First-principles data

hexagonal RuAg$_{3}$ intermetallic (P$\bar{6}$m2, no. 187)
functional: DFT (PBEsol)
remark: doubtful
magnetic moment per atom: 0.15 μ_B/atom

tetragonal TiAg$_{3}$ intermetallic (I4/mmm, no. 139)
functional: DFT-LDA
magnetic moment per atom: 0.08 μ_B/atom